PBE+D3(BJ) gives SnGeSSe3 (P3m1) (+2% uniaxial strain along [1-100]) an E(ε) − E(0) of 2.798 meV per atom and an axial stress under uniaxial loading (tensile positive) of 1.876 GPa.

PET-OMat-S (machine-learned potential) predicts that AgNi2Al3 (P2/m) (remark: without LO-TO splitting) has a highest-frequency Γ mode without LO–TO splitting of 335 cm^-1.

PBEsol gives Ti3SiSe8 (C2/m) (-2.4% biaxial strain in the (100) plane) a V/N of 20.1 Å^3/atom.

PBEsol gives W2Mo2Ge3Si5 (Pm) (+1% uniaxial strain along [010]) an E(ε) − E(0) of 1.747 meV per atom and an axial stress under uniaxial loading (tensile positive) of 4.159 GPa.

r2SCAN predicts that Cd4ZnSe5 (I-4m2) has a directional harmonic mean hole mass ⟨1/mh*⟩⁻¹ of 0.242 m0.

vdW-DF gives WTi3Se5TeS2 (P3m1) (+3% shear strain between [1-100] and [0001]) (remark: doubtful: it includes the strain energy of another functional's geometry) an E(ε) − E(0) of 0.530 meV per atom.

LAK gives Hf5C2N3 (I4/mmm) (remark: doubtful: it includes the strain energy of another functional's geometry) a heat of formation of -1.55 eV per atom.

HSE06@PBE predicts that PbAl2HfO6 (Imm2) has a calculated minimum direct band gap of 4.653 eV.

GFN1-xTB (tight binding) gives TiMoS2Se2 (P3m1) (remark: doubtful: it relaxed to a cell whose proportions differ from the given one's by over 8%) a calculated minimum direct band gap of 0.504 eV.

PBE gives GeSi5N8 (Pm) (+0.75% biaxial strain in the (001) plane) a longest center-to-vertex distance in the Si coordination polyhedron of 1.775 Å and an out-of-plane strain normal to (001) of -0.526 %.

PBEsol gives SrAl2SnO6 (R32) (at 7.5 GPa) a V/N of 10.0 Å^3/atom.

PBE predicts that In3GaP4 (Cm) (+0.5% biaxial strain in the (100) plane) has a V/N of 25.2 Å^3/atom.

PBE predicts that Mg2ZrHfO6 (P4/mmm) (remark: without LO-TO splitting) has a highest-frequency Γ mode without LO–TO splitting of 875 cm^-1.

MS2 gives LaB6 (Pm-3m) (+1.5% biaxial strain in the (001) plane) an electronic density of states near the Fermi level (within about 0.2 eV) of 0.131 states/eV per atom.

rev-vdW-DF2 gives Al2SbCl (P-6m2) (on the lattice of Tl2SbCl) an electronic density of states near the Fermi level (within about 0.2 eV) of 0.276 states/eV per atom.

revPBE gives an atomically thin sheet of ZrS2 (+4.8% uniaxial strain in its plane, at right angles to a shortest lattice vector) a conduction band minimum below the vacuum level of 5.12 eV.

HSE06 gives zinc-blende InAs (F-43m) (+0.75% uniaxial strain along [111]) a calculated band gap Eg of 0.35 eV. In experiments on unstrained InAs (cubic, F-43m), the band gap is 0.35 eV (293 K).

PBEsol predicts that HgZn4S3Se2 (R3m) has a V/N of 21.6 Å^3/atom.

r2SCAN+rVV10 gives Ba3Mg2Hf3Sb10 (Amm2) (remark: doubtful: it includes the strain energy of another functional's geometry) a heat of formation of -0.46 eV per atom.

r2SCAN predicts that SrAl4 (I4/mmm) has a minimum optical phonon frequency ω_min at the Γ point (imaginary modes negative) of 63.80 cm^-1.

SCAN predicts that SnO2 (P4_2/nmc) has a calculated band gap Eg of 1.60 eV. In the lab, SnO2 (P42/mnm) shows a band gap of 3.7 eV (n-type).

SevenNet-l3i5 (machine-learned potential) gives Al3P2As (P3m1) a V/N of 21.6 Å^3/atom.

PBEsol gives NbCoCu (Imma) (-2.4% uniaxial strain along [001]) a longest center-to-vertex distance in the Cu coordination polyhedron of 2.372 Å and an avg. transverse strain εT of 0.941 %.

MACE-MPA-0 (machine-learned potential) gives Sr2NbSnO6 (P4/mmm) (remark: without LO-TO splitting) a highest-frequency Γ mode without LO–TO splitting of 607 cm^-1.

r2SCAN predicts that a sheet of CoNiBr4 has a maximum local spin moment of 2.558 Bohr magnetons.

LDA gives CdI2-type HfSe2 (-0.75% biaxial strain in the (0001) plane) an E(ε) − E(0) of 1.241 meV per atom and a mean in-plane stress σ∥ (positive = tensile) of -1.178 GPa.

PBE gives AlPt2 (I4/mmm) (remark: doubtful) a ⟨vF⟩ of 7.963 10⁵ m/s.

PBE+U predicts that YFe3Ni4O12 (Im-3) has an a-axis length of 7.403 Å.

PBE predicts that HfTiMn3Fe (P6_3/mmc) has an a-axis length of 4.744 Å and a unit cell dimension c of 16.25 Å.

r2SCAN predicts that an atomically thin sheet of Sc2Se2Te (+3.6% biaxial strain in its plane) has a conduction band minimum below the vacuum level of 4.48 eV.

HSE06 gives PbSc2B2O7 (R32) (+2% uniaxial strain along [0001]) a calculated band gap Eg of 5.50 eV.

r2SCAN gives Al6MoO12 (R-3) (+3.38% shear strain between [11-20] and [1-100]) (remark: doubtful: the result may have an error that comes from the set-up or the analysis) a me* of 4.99 m0.